DFT results

Task: estimate the r²SCAN result for CuLaP2S6 (monolayer, CuInP2S6-type) (uniform polarization reversal at fixed lattice) (remark: not checked against measurements).
Answer: switching barrier 246.26 meV per 10-atom cell